Calculated properties

Within r2SCAN on r2SCAN+rVV10 geometries, a C atom (in C2H6In; bonded to 3 H and In) of reacted InMe3 (split into C2H6In (on Si and Ti) and CH3 (on Si)) on TiSi2(001) (Strukturbericht C54, clean surface) (0.64 nm⁻² coverage) (remark: the thin slab distorts; the surface is metastable, as it has a lower form; other products may be lower) is found to have a Bader charge of C (ground state) of -0.36 e, a Bader charge of C (with the core hole, counting its charge) of -1.19 e and an adsorbate's gain of Bader electrons with the core hole (which overstates the charge transfer) of 0.70. Within optB88-vdW//rev-vdW-DF2, splitting of chemisorbed CHNH into adsorbed HCN and a hydrogen adatom on Si-terminated TaSi2(10-12) (remark: the same calculation in rev-vdW-DF2 missed its lab check; the surface itself rearranges) is found to have an activation barrier from the adsorbed reactant of 1.06 eV. Within harmonic transition-state theory on optB88-vdW//rev-vdW-DF2, the reaction SiBr2* → SiBr* + Br* on Si-terminated Mo3Si(110) (remark: the same calculation in rev-vdW-DF2 missed its lab check on barriers) is found to have a log10 of the forward rate constant in s⁻¹ (200 °C) of 10.2, a log10 of the forward rate constant in s⁻¹ (300 °C) of 10.7, a log10 of the forward rate constant in s⁻¹ (400 °C) of 11.1, a log10 of the backward rate constant in s⁻¹ (300 °C, per site at unit coverages) of 10.0 and a log10 of the reaction probability per collision from the gas (300 °C) of 0.0. the gas-phase ligand exchange Hf(CH3O)4 + Al(CH3)3 → Hf(CH3O)3(CH3) + Al(CH3O)(CH3)2 was studied in r2SCAN-D4//ωB97X-D3(BJ) (remark: not checked against measurements), where its reaction enthalpy at 298 K equals 23.3 kJ/mol. The reaction Ga* + 3 F* + Hdmae(g) → Ga vacancy + GaF2(dmae)(g) + HF(g) (dmae = 2-dimethylaminoethoxide) at a top Ga atom (originally bonded to 3 F and 2 O) on fluorinated β-Ga2O3(010) with 11.6 F/nm² (simulation cell with a 1.37 nm² cross-section parallel to the surface) was studied in r2SCAN+rVV10 (remark: this method missed its lab check on which materials etch; the surface is metastable, as it has a lower form), where its overall reaction energy per atom removed equals 3.87 eV. Within optB88-vdW//rev-vdW-DF2, the surface reaction IrF3_ads → IrF2_ads + F_ads on IrAl(110), Al/Ir termination (remark: this method puts whole depositions too far uphill) is found to have a reaction energy (each species adsorbed separately) of -0.20 eV. Within rev-vdW-DF2, hydrogen interstitial in the subsurface region of Al3Ta(110) (Al-terminated) (1.4 hydrogen atoms per nm², in the most stable of the sites lying up to 2.15 Å under the surface) is found to have a vibrational frequency of H in the fixed host (lowest of three modes) of 704 cm⁻¹, a vibrational frequency of H in the fixed host (middle of three modes) of 725 cm⁻¹ and a vibrational frequency of H in the fixed host (highest of three modes) of 1608 cm⁻¹. Within ωB97M-V//r2SCAN+rVV10, the reaction Zr* + F* + SiCl4(g) → ZrCl* + SiFCl3(g) at a top Zr atom (originally bonded to 6 F) on β-phase ZrF4(100) (simulation cell with a 1.54 nm² cross-section parallel to the surface) (remark: not checked against measurements) is found to have a reaction energy of the ligand's uptake of -0.25 eV. Within r²SCAN, an O atom (bonded to 2 Ga and 1 Zn; 3.47 Å from the defect) at an O vacancy holding one H (charge +1; as H on metal; the missing O was bonded to 3 Ga; nearest metals Ga at 1.7 Å, Ga at 2.7 Å, Zn at 3.2 Å, Ga at 3.3 Å and Zn at 3.5 Å) in amorphous oxide with a metal composition of In:Ga:Zn = 1:2:1 (remark: such values missed their lab check; a learned potential made the glass) is found to have a quadrupole coupling C_Q of ¹⁷O of 5.09 MHz and a field-gradient asymmetry η of 0.54. Within r2SCAN+rVV10, a free-standing (111) slab of polar orthorhombic (Pca21) Hf0.5Zr0.5O2 with 2 cation layers (polar axis: c, ordering: alternate Hf and Zr planes, adsorbates: none) (remark: not checked against measurements; the k-mesh can miss a band edge) is found to have an ionisation energy (polarization's positive face) of 6.50 eV, an ionisation energy (polarization's negative face) of 7.25 eV, an electron affinity (polarization's positive face) of 2.51 eV, an electron affinity (polarization's negative face) of 3.26 eV and a calculated band gap (counting any surface states) of 3.99 eV. Within r2SCAN on r2SCAN+rVV10 geometries, one Ar atom in amorphous SiO2 with one OH group to six Si (modelled as Si36O75H6) (at one cell's lowest site, centred 3.38 Å from the nearest atom of the undisturbed glass, closest contact Ar to O 3.40 Å) (remark: not checked against measurements; the glass is a bond-switching model) is found to have a solution energy (from the free gas, negative if bound) of -0.10 eV. Within HSE06 on r2SCAN geometries, C (Fd-3m) (under a constant hydrostatic pressure of 4 GPa, in tension along [100], other stresses relaxed, stress and strain counted from the hydrostatic state) (remark: past the first instability in r2SCAN; on a coarse k-mesh that may miss the band edges) is found to have a band gap (at r2SCAN's highest stress) of 0.87 eV. MoO2Cl2 adsorbed on a full inhibitor layer of aniline (bound by aniline + OH* → C6H6N* + H2O; 4.5 per nm²), less one molecule per cell, on a-Al2O3 with an OH site density of 7.2 sites/nm² (cell footprint 1.11 nm²) was studied in transition-state theory on HSE06-D3(BJ)//r2SCAN+rVV10 (remark: not checked against measurements; one patch of a glass that a learned potential made; the slab has a lower form; with estimated vibrations), where its log10 of the rate constant of molecular desorption in s⁻¹ (250 °C) equals 12.7. a freestanding (-101)-oriented monoclinic HfO2 (P21/c) thin film with a thickness of 8 cation layers (H2O adsorbed on both faces, 3 per 35 Å² on each) was studied in r2SCAN+rVV10 (remark: not checked against measurements), where its surface stress along the cell's 5.18 Å edge (positive if tensile) equals 1.86 N/m, its surface stress perpendicular to the cell's 5.18 Å edge (positive if tensile) equals -0.42 N/m and its magnitude of the shear surface stress along the cell's 5.18 Å edge equals 0.29 N/m. Within ωB97M-V//ωB97X-D3(BJ), gaseous Mo(CO)2(PH3)⁻ (anion of: dicarbonyl(phosphine)molybdenum) is found to have a ground-state spin multiplicity of 2. An O atom (neighbours Ga at 1.90 Å (which has 3 O), Zn at 1.96 Å (4 O), Zn at 1.97 Å (4 O), Zn at 2.13 Å (3 O); 2.84 Å from the defect) at an O vacancy holding one H (charge 0; as H on metal; the missing O was bonded to 2 Ga and 2 Zn; nearest metals Ga at 1.6 Å, Ga at 1.7 Å, Zn at 2.1 Å, Zn at 2.4 Å and Zn at 2.9 Å) in amorphous Ga-Zn-O with Ga:Zn = 1:1 was studied in LAK on r2SCAN geometries (remark: not checked against measurements; a learned potential made the glass; this form is never the stable one in HSE06), where its isotropic ¹⁷O hyperfine coupling equals -108 MHz, its principal ¹⁷O hyperfine value (smallest in size) equals -95.0 MHz, its principal ¹⁷O hyperfine value (middle in size) equals -95.0 MHz and its principal ¹⁷O hyperfine value (largest in size) equals -135 MHz. Within PW6B95-D3(BJ)//ωB97X-D3(BJ), the product complex of the gas-phase ligand exchange MoO2F2 + AlH(CH3)2 → MoH(O)2F + Al(CH3)2F (singlet) (remark: not checked against measurements) is found to have an enthalpy at 298 K relative to the separated reactants of -179.4 kJ/mol. the asymmetric 43.1° grain boundary (3 -15 5)/(13 -9 3) (Σ37) in CsCl-type NiAl was studied in r2SCAN + Landauer transport (remark: this method missed its lab check on pure metals' clean boundaries), where its specific resistance equals 0.945 fΩ m², its mean electron reflection probability (incident from the (3 -15 5) grain) equals 48.4 %, its mean electron reflection probability (incident from the (13 -9 3) grain) equals 50.0 % and its Landauer conductance per area equals 0.5208 ×10¹⁵ S/m². a free-standing (011) slab of polar orthorhombic (Pca21) ZrO2 with 7 cation layers (polar axis ∥ c, adsorbate-free) was studied in r2SCAN+rVV10 (remark: not checked against measurements; it may have no barrier to the lower form; only metastable; the k-mesh can miss a band edge), where its ionisation energy (polarization's positive face) equals 4.62 eV, its ionisation energy (polarization's negative face) equals 6.25 eV, its electron affinity (polarization's positive face) equals 1.89 eV, its electron affinity (polarization's negative face) equals 3.51 eV and its calculated band gap (counting any surface states) equals 2.74 eV. the rutile phase of TiO2 ((111)-oriented film with 25% of the coherent strain on WO2, C2/c symmetry, axes of the ideal rutile cell, a ≤ b, monodomain at 0 K and fixed strain) was studied in r2SCAN+rVV10 with its own Born charges and ε∞ (remark: this method missed its lab check; undoped rutile TiO2 comes out much too soft), where its static permittivity along a equals 153, its static permittivity along b equals 153 and its static permittivity along c equals 308. Within DFT-LDA, antipolar orthorhombic (Pbca) HfO2 doped with 6.25 cat.% Si (0 GPa, Hf30Si2O64 quasirandom supercell, single configuration) (remark: not checked against measurements) is found to have an energy relative to the polar Pca21 phase of 8.8 meV per formula unit. A C atom (bonded to 2 O and C) of intact adsorbed EtCOOH on (2×2)-O/Ru(0001) (0.25 ML, hcp hollow) (0.99 nm⁻² coverage) was studied in PBEsol ΔSCF on r2SCAN+rVV10 geometries (remark: its lab check passed, but had no case like this), where its core-level C 1s binding energy (from the Fermi level, calibrated to one measured line) equals 287.48 eV. Within transition-state theory on optB88-vdW//r2SCAN+rVV10, tricarbonyl(trimethylenemethane)ruthenium adsorbed on a full inhibitor layer of (dimethylamino)trimethylsilane (bound by SiMe3(NMe2) + H* → SiC3H9* + C2H7N; 3.4 per nm²), less one molecule per cell, on a-TiO2 with an OH site density of 4.1 sites/nm² (1.46 nm² periodic slab, gas held at 10 Pa) (remark: not checked against measurements; one patch of a glass that a learned potential made; with estimated vibrations) is found to have a log10 of the equilibrium fractional coverage by the intact molecule, ignoring reactions (250 °C) of -7.1. Within ωB97X-D3(BJ), gaseous ClF4 (name: chlorine tetrafluoride) is found to have a Cl-F distance (center to ligand) of 1.680 Å, a smallest F-Cl-F angle of 89 degrees and a largest F-Cl-F angle of 163 degrees.